Simulation summary

[MEAM (force field)] 4H-SiC (No. 186): ΔE relative to R3m = 1.35 meV per atom